| Compound | Symmetry | Case | Functional | Remark | Result |
|---|---|---|---|---|---|
| Sc6WSb2 (scandium tungsten antimonide) | P31m, no. 157 | Sc-site Zr (11-fold site), 1/18 substitution | vdW-DF-cx | doubtful: it includes the strain energy of another functional's geometry | substitution energy 0.33 eV |
| In2Ga2AlAs5 (indium gallium aluminum arsenide) | I-4m2, no. 119 | neutral As vacancy (next to 2 Ga and 2 In), 30-atom supercell | HSE06 | - | calculated largest eigenvalue gap in the neighborhood of the Fermi level 0.803 eV; calculated energy gap between occupied and unoccupied states 0.000 eV |
| beta-As2Te3 | R-3m | Cu substituting for As, 1 in 14 | r2SCAN+rVV10 | - | cell parameter a 4.018 Å; doped-site bond distance d_avg, averaged over the 6 nearest neighbours 2.806 Å; lattice volume change on a per-atom basis -2.243 % |
| Lu2PdPtSi2 (lutetium palladium platinum silicide) | Pc, no. 7 | - | PET-MAD-S 1.6 (machine-learned potential) | - | bulk modulus 114 GPa |